{"compound": "Mn3Pt4Ni", "space_group": "Cmmm", "system": "+1.2% uniaxial strain along [100]", "method": "DFT-r2SCAN", "net magnetic moment μ [Bohr magnetons per atom]": 0.00}
{"compound": "tetragonal Np2 Pt2 Sn1", "space_group": "P4/mbm, No. 127", "method": "PBEsol+SOC", "net magnetic moment μ [Bohr magnetons per atom]": 1.21}
{"compound": "Pd2Ni13", "space_group": "P-1", "system": "on the lattice of Pd2Cu13", "method": "DFT-PBEsol", "net magnetic moment μ [Bohr magnetons per atom]": 0.62}
{"compound": "tetragonal As1 Ce1 O1 Ru1", "space_group": "P4/nmm, No. 129", "method": "DFT-HSE06", "net magnetic moment μ [Bohr magnetons per atom]": 0.24}
{"compound": "B2 TiAu", "space_group": "Pm-3m", "system": "at 5 GPa", "method": "DFT (LDA)", "net magnetic moment μ [Bohr magnetons per atom]": 0.00}
{"compound": "RbCuMnTe2", "space_group": "I-4m2", "system": "-1.2% uniaxial strain along [001]", "method": "DFT-PBEsol", "net magnetic moment μ [Bohr magnetons per atom]": 1.00}
{"compound": "MnFe3Ni8", "space_group": "Fmmm", "method": "DFT-r2SCAN", "net magnetic moment μ [Bohr magnetons per atom]": 1.53}
{"compound": "hexagonal Ca1 H1 Mn1 P1", "space_group": "P6_3mc, No. 186", "system": "on the lattice of CaCdPH", "method": "WC", "net magnetic moment μ [Bohr magnetons per atom]": 1.19}